DFT results

r²SCAN+U gives hexagonal Cu5NiSc6O13 (P-6m2, #187) a net magnetic moment of 0.00 μB per atom.
r²SCAN+U gives monoclinic CoF3 (C2/m, #12) a formation energy of -2.12 eV per atom. Experimentally, CoF3 (R-3c) has a formation enthalpy of -193.8 kcal/mol, or -2.101 eV/atom (298 K).
HSE06 gives Li2HgZnI4 (I-42m) a calculated band gap of 3.03 eV.
r²SCAN+rVV10 predicts that trigonal Co2Te3 (P-31c, #163) has a net magnetic moment of 0.00 μB per atom.
r2SCAN gives hexagonal Lu2Fe9Ga (P-6m2, #187) a formation energy of -0.06 eV per atom.
r2SCAN predicts that monoclinic Sr5C2Te (Cm, #8) has a largest atomic moment of 0.11 μB, a magnetisation of 0.00 T, a size of the spin polarisation at Fermi level of 15 % and a lead of parallel spins over the best other order of 155 meV per magnetic atom.
r2SCAN gives monoclinic La5Ni2As (Cc, #9) a calculated band gap of 0.00 eV.
r2SCAN predicts that monoclinic BaKr2F6 (C2/m, #12) has a density of 3.68 g/cm³, an energy above competing phases of 53 meV/atom and a cohesive energy of 2.20 eV/atom.
AMSET (on r²SCAN's bands) gives SrMgAsF (P4/nmm) (light: 450, lifetime: 1, gap: HSE06, bands: semilocal) a mobility of electrons in the cell of 33.6 cm²/(V s) and a mobility of holes in the cell of 8.7 cm²/(V s).
r2SCAN predicts that Ga2O3 (Pbcn) has an electronic permittivity by r2SCAN of 4.21. In experiments on Ga2O3 (β, C2/m), the electronic permittivity is 3.53.
r²SCAN+U gives monoclinic HfTi3O5 (P21, #4) a density of 6.53 g/cm³, an energy above competing phases of 90 meV/atom and a states at Fermi level of 0.06 per eV per atom.
r2SCAN gives cubic LuUOs4 (F-43m, #216) a volume of 17.6 Å³ per atom.
r2SCAN predicts that monoclinic Cu2ZnRuO4 (C2/m, #12) has a net magnetic moment of 0.00 μB per atom.
r²SCAN+rVV10 predicts that AgCuSF6 (P1) has a net magnetic moment of 0.00 μB per atom.
r2SCAN gives tetragonal Li2B4O7 (I41cd, #110) a formation energy of -2.59 eV per atom. Experimentally, it has a formation enthalpy of -3374.4 kJ/mol (tetragonal, 298 K).
r²SCAN+rVV10 predicts that monoclinic Mn2CrSbS6 (C2/c, #15) has a density of 3.90 g/cm³, an energy above competing phases of 45 meV/atom and a states at Fermi level of 0.19 per eV per atom.
r²SCAN+rVV10 gives IrZn2Sb (R-3m) a formation energy of -0.13 eV per atom.
r2SCAN predicts that Be2B6O11 (P-1) has a density of 3.18 g/cm³ and a cohesive energy of 6.63 eV/atom.
HSE06 with spin-orbit coupling predicts that orthorhombic InGaSnGe2Te (Pmma, #51) has an inversion energy by HSE06 (negative if inverted) of -0.56 eV.
r2SCAN gives triclinic Cu2RuWO6 (P1, #1) a density of 7.76 g/cm³, an energy above competing phases of 61 meV/atom, a cohesive energy of 5.29 eV/atom and a states at Fermi level of 0.14 per eV per atom.
r²SCAN+rVV10 gives the (013) surface of orthorhombic ScTeI (Pmmn, #59) a surface energy of 0.23 J/m².
r2SCAN gives monoclinic PtSi2O6 (C2, #5) a calculated band gap of 0.63 eV.
r2SCAN gives the (101) surface of LiLu(NO3)4 (I-4) (remark: may be polar) a surface energy of 0.08 J/m².
r2SCAN gives tetragonal Ni3Pd4Cu (P4mm, #99) (remark: the magnetic order is undecided) a largest atomic moment of 0.93 μB, a magnetisation of 0.35 T, a size of the spin polarisation at Fermi level of 45 % and a lead of parallel spins over the best other order of 0.0 meV per magnetic atom.
r2SCAN gives YFeCo4 (F-43m) a volume of 13.6 Å³ per atom.
r2SCAN gives the (10-14) surface of rhombohedral BeB12N2 (R-3m, #166) (remark: may be polar) a surface energy of 3.35 J/m².
r2SCAN gives monoclinic CuTiSe2 (Cm, #8) a volume of 19.4 Å³ per atom.
r2SCAN gives the (111) surface of cubic ordered Cs0.875Li0.125Sn (Pa-3, #205) (remark: may be polar) a surface energy of 0.24 J/m².
the RPA on two polymorphs (on r²SCAN's orbitals) predicts that WC-type VN (P-6m2) has an energy above the other structure by the RPA of -183 meV per atom.
r²SCAN+U gives Fe2MoO6 (Aea2) a lead of parallel spins over the best other order of -204.8 meV per magnetic atom.
r²SCAN+U predicts that Mn2HfF12 (R-3) has a shear modulus of 11 GPa and a Young's modulus of 23 GPa.
r2SCAN predicts that orthorhombic Re3C (Pnma, #62) (no spin) has a volume of 12.2 Å³ per atom.